Calculated properties

- wet-etch step in which HF in water breaks the Zr-O bond of the ZrO2 cluster model Zr(OH)3-OZr(OH)3, microsolvated by 6 extra waters, 1 mol/L etchant, metal binds the entering ligand first: ωB97M-V/SMD//B3LYP-D4 (remark: this method missed its lab check; the vibrations don't confirm a saddle; includes the metal's uptake of water; the metal may hold too few waters; forms with a further bridge, which can be much lower, were left out) E_el(TS4, Zr–O cleavage) − E_el(separated reactants) -178.8 kJ/mol